| Compound | Symmetry | Functional | Remark | Magnetic moment per atom [Bohr magnetons per atom] |
|---|---|---|---|---|
| ErAuPb | F-43m | r²SCAN | 4f moments left out | 0.00 |
| Ag4Ga3Sb(SO4)8 | C2/m | r2SCANh | - | 0.00 |